rhombohedral Bi$_2$Te$_3$, B on the Te site, 6c site, 3 Bi and 2 Te neighbors at an average distance of 3.36 Å by DD-RSH-CAM (remark: spin-orbit coupling matters here, and is left out; a charge may not be stable; this method missed its lab check) => transition level above valence band (+4/-1) 0.27 eV, transition level below conduction band (+4/-1) 0.42 eV
Ni$_3$Al (space group Pm$\bar{3}$m), P diffusing interstitially, P displaces a lattice Ni atom and takes its site en route, PH$_3$ and H$_2$ partial pressures of 1 bar each, dilute-solution approximation, compound formation neglected by PBEsol + harmonic transition-state theory on rescaled r2SCAN geometries and vibrations (remark: not checked against measurements; run without spin, though r2SCAN would give the crystal moments; beyond the dilute limit, so only a formal value) => log10 of the permeability in atoms/(m s) (100 °C) -1.4, log10 of the permeability in atoms/(m s) (400 °C) 9.5, log10 of the permeability in atoms/(m s) (800 °C) 14.7
the reaction CH2CCHCCH2* → CH2CCHCCH* + H* on Ni/Si-terminated NiSi(010) (axes b < a < c) by harmonic transition-state theory on r2SCAN+rVV10//rev-vdW-DF2 (remark: the same calculation in rev-vdW-DF2 missed its lab check on barriers; the barrier may be too low, as DFT didn't follow the whole path) => log10 of the forward rate constant in s⁻¹ (200 °C) 0.9, log10 of the forward rate constant in s⁻¹ (300 °C) 3.0, log10 of the forward rate constant in s⁻¹ (400 °C) 4.5, log10 of the backward rate constant in s⁻¹ (300 °C, per site at unit coverages) 2.6
SiO$_2$(101) (α-cristobalite, 4.9 single silanols/nm²), band of the bend of OH bonded to Si (mixed with the Si-O stretch of OH bonded to Si; motion of the slab's own bonds; the lower in wavenumber of 2 such; one mode per cell) at the reacting site before the step O-SiMe3* + AlCl3 → O-AlCl2* + SiMe3Cl (earlier: SiMe3(NMe2) binds at O-H and loses NMe2 as HNMe2), simulation cell of 1.6 nm² by r2SCAN+rVV10 (remark: not checked against measurements) => infrared intensity (per cell, field normal to the surface) 0.7 km/mol
unfunctionalized AlN(10$\bar{1}$0), ordered monolayer of the thiol C12H23F3S (R-SH → RS* + H*, R = 12,12,12-trifluorododecyl, H* on a surface anion), coverage 2.59 molecules nm⁻², 2 per surface cell by r2SCAN+rVV10 on rev-vdW-DF2 geometries (remark: this kind of calculation missed its lab check; such changes were mostly too negative) => change in work function on coating (the step in the vacuum level, with no band bending) -0.01 eV
the reaction CuCl* → Cu* + Cl* on Al-terminated θ-CuAl2(001) precovered with 19.2 H per nm², 1.46 nm² cell by rev-vdW-DF2 (remark: this method puts whole depositions too far uphill; the surface itself rearranges) => reaction energy (each species adsorbed separately) -0.02 eV
amorphous InZnO_x (In/Zn = 5/1), In atom (bonded to 5 O; 3.54 Å from the defect) at an O vacancy (charge 0; the missing O was bonded to 2 In and 1 Zn; nearest metals In at 1.2 Å, In at 2.1 Å, Zn at 2.2 Å, Zn at 3.1 Å and In at 3.4 Å) by r²SCAN (remark: such values missed their lab check, which had only other elements; a learned potential made the glass) => quadrupole coupling C_Q of ¹¹⁵In 180 MHz, field-gradient asymmetry η 0.62
the aqueous cleavage of the Ge-O bond of Ge(OGeH3)2(OH)-OGeH3 (a cluster model of GeO2) by F⁻, 3 further explicit waters, etchant at 1 mol/L, associative path by ωB97M-V/C-PCM//B3LYP-D4 (remark: this method missed its lab check; in ωB97M-V/SMD it lies below a neighboring minimum, so is no barrier from that side) => Gibbs energy of the third transition state relative to the separated reactants (Ge-O breaks, 25 °C) 53.8 kJ/mol
rhombohedral LaAlO$_3$, Cr on the Al site, total spin moment of 2 μB in the +1 charge state and 3 μB in the 0 charge state by DD-r2SCAN (remark: such values missed their lab check) => emission width at 0 K (electron capture at charge +1) 0.59 eV
Al$_2$O$_3$ on InGaZnO$_4$ (both amorphous), In atom (bonded to 5 O at 2.11 to 2.47 Å and 1 N at 2.17 Å; bonded to the added N; 0.6 Å into the amorphous Al2O3 from the interface) at an O vacancy with added N (charge +4; spin moment 1 μB; 1.5 Å into the amorphous Al2O3 from the interface) in a stack by PBEsol ΔSCF on HSE06 geometries (remark: atoms' shifts narrowly missed their lab check; one small model of the interface; includes a wider rearrangement of the stack; an unsure alignment; atoms move off their sites) => initial-state part of the In 3d shift (relative to the same atom without the defect) 0.67 eV, final-state (screening) part of the In 3d shift (relative to the same atom without the defect) -0.16 eV
MgO (space group Fm$\bar{3}$m), vacancy–Ga complex (V$_\text{Mg}$–Ga$_\text{Mg}$), charge +2, spin 3/2, about C2v symmetry, nucleus: Mg with 6 O at 2.03 to 2.20 Å, 4.78 Å from the atom with the most spin, mean of 2 alike by HSE (remark: the isotropic part lacks core polarization) => principal ²⁵Mg hyperfine value (smallest in size) 1.00 MHz, principal ²⁵Mg hyperfine value (middle in size) 1.66 MHz, principal ²⁵Mg hyperfine value (largest in size) 1.66 MHz
Mo diffusion along the (21-31) twin boundary in hcp Ru by GGA-PBEsol (remark: the same calculation in r2SCAN missed its lab check) => migration barrier of the pair of substitutional Mo and a vacancy on Ru sites (along [-12-1-3]) 2.03 eV, migration barrier of the pair of substitutional Mo and a vacancy on Ru sites (in the plane, perpendicular to [-12-1-3]) 2.15 eV, migration barrier of the Mo interstitial or interstitialcy (along [-12-1-3]) 1.43 eV, migration barrier of the Mo interstitial or interstitialcy (in the plane, perpendicular to [-12-1-3]) 1.95 eV
hydroxylated monoclinic-phase ZrO$_2$ ($\bar{1}$11), bridging OH site density 4.5 per nm², reaction (O)2Zr(NEtMe)2* + H2O → (O)2Zr(NEtMe)(OH)* + HNEtMe (co-reactant's ligand exchange; following O-H* + Zr(NEtMe)4 → O-Zr(NEtMe)3* + HNEtMe and then O-H* + O-Zr(NEtMe)3* → (O)2Zr(NEtMe)2* + HNEtMe; the grafted Zr is bonded to four O of the surface), surface supercell of 1.33 nm² by RPBE//r2SCAN+rVV10 (remark: r2SCAN+rVV10 missed its lab check on barriers; the path ends above the lowest product, and the step's own rise may be far lower; the reference surface relaxed to a lower form) => overall barrier (largest rise from any state to a later one, desorption included) 1.09 eV
orthorhombic Hf$_{0.5}$Zr$_{0.5}$O$_2$(100)/amorphous SiO$_2$ stack, O atom (bonded to 1 Si at 1.62 Å, 1 Hf at 2.10 Å and 1 Zr at 2.42 Å; 3.1 Å from the defect's centre; at the interface) at an O vacancy with added 2 H (charge 0; 0.9 Å into the orthorhombic Hf0.5Zr0.5O2 from the interface) in a stack by r2SCAN ΔSCF on HSE06 geometries (remark: atoms' shifts narrowly missed their lab check; one small model of the interface; the alloy is an ordered stand-in) => core-level O 1s binding-energy shift (relative to the same atom without the defect) -0.28 eV
amorphous indium gallium zinc oxide with an atomic ratio of In:Ga:Zn = 2:1:2, H atom (neighbours Zn at 1.65 Å (which has 3 O), Zn at 1.67 Å (3 O); nearest O at 2.63 and 2.78 Å) at an O vacancy holding one H (charge +1; as H on metal; the missing O was bonded to 1 Ga and 3 Zn; nearest metals Zn at 2.0 Å, Zn at 2.2 Å, Ga at 2.3 Å, Zn at 2.7 Å and Zn at 3.3 Å) by HSE06 on r2SCAN geometries (remark: such values missed their lab check, which had only other elements; a learned potential made the glass) => quadrupole coupling C_Q of ²H 0.081 MHz, field-gradient asymmetry η 0.23
Ge(100)-(2×1), with one Cl on each dimer atom, etch step (*Ge)2(*GeCl)GeCl + Cl2(g) → (*Ge)(*GeCl)GeCl2 + *GeCl (Cl2 breaking the Ge-Ge back bond), 1.28 nm² cell by r2SCAN+rVV10 (remark: its electronic state is in doubt) => Ge-Cl distance at the transition state (a bond that the reaction forms, shorter of two) 2.99 Å, Ge-Cl distance at the transition state (a bond that the reaction forms, longer of two) 3.31 Å, Cl-Cl distance at the transition state (a bond that the reaction breaks) 2.37 Å, Ge-Ge distance at the transition state (a bond that the reaction breaks) 2.51 Å, lower bound on the transition state's imaginary frequency 242 cm-1